r2SCAN gives the fcc Cu Σ13 (431)[-111] symmetric tilt grain boundary containing Ag (one Cu atom replaced by solute per 0.98 nm² of GB, 1.6 Å from the boundary plane) (remark: this method missed its lab check) an impurity segregation energy with respect to the substitutional position in bulk Cu (negative = attractive) of -0.46 eV.